Simulation summary

Calculations on Bi$_2$Se$_2$S [P2/m] with PET-OMat-S+D3(BJ) (machine-learned potential) yield an E$_{mix}$ (ref. Bi$_2$S$_3$ and Bi$_2$Se$_3$, both R$\bar{3}$m) of 11.60 meV atom⁻¹.